Computed values

Task: estimate the r²SCAN result for Cu at the coincidence interface of Mo(110) with Ti(0001) (most stable site, one solute atom per 1.05 nm², matched at 15:14 surface cells, rotated by 0.4°, Ti strained by 1.4% and -0.6%) (remark: an idealized interface, with no sites tried inside the Ti; the partner has distorted).
Answer: distance from the Cu solute to the nearest Ti atom 2.53 angstrom, distance from the Cu solute to the nearest Mo atom 2.66 angstrom, Hirshfeld magnetic moment of the Cu solute 0.04 μ_B and V_Vor(Cu solute) 15.3 Å^3